Within r2SCAN with spin-orbit coupling, W4Mo5Se20S10 (C2) is found to have a spin splitting at the valence edge in r2SCAN of 22 meV, a spin splitting at the conduction edge in r2SCAN of 30 meV, a linear coefficient of the conduction edge's spin splitting in r2SCAN of 0.39 eV Å, a share of Rashba's pattern in the conduction edge's spins in r2SCAN of 44 % and a share of the conduction edge's spins on one axis in r2SCAN of 99 %.
Within r2SCAN with spin-orbit coupling, LiCaYMgS4 (P2/m) is found to have a spin splitting at the valence edge in r2SCAN of 0.000 meV, a linear coefficient of the valence edge's spin splitting in r2SCAN of 0.00 eV Å, a share of Rashba's pattern in the valence edge's spins in r2SCAN of 0.00 %, a spin splitting at the conduction edge in r2SCAN of 0.000 meV and a linear coefficient of the conduction edge's spin splitting in r2SCAN of 0.00 eV Å.